TASK predicts that In_Hf near the a-HfO$_2$/a-In$_2$O$_3$ interface (a-HfO$_2$ side, 2.2 Å from interface 1, site with 6 O nearest neighbors) (remark: one site in one model; involves a charge at which the stack's own anions bond to each other; the same calculation in HSE06 missed its lab check) has a +1/-1 CTL referenced to the VBM of amorphous In$_2$O$_3$ of 0.51 eV.
r²SCAN with semicore states predicts that an In atom (bonded to 6 O at 2.07 to 2.38 Å) in amorphous InGaO_x (In/Ga = 1/1) (pristine, quenched model 7) (remark: such values missed their lab check, which had only other elements; a learned potential made the glass) has a ¹¹⁵In C_Q of -162 MHz.